Simulation summary

We ran DFT (r2SCAN) on the trigonal HfTiNbN₃(11-20) surface in P3m1, trigonal (7.7-Å-thick slab) and found that its density of states within about 0.2 eV of the Fermi level is 0.453 states/eV per atom.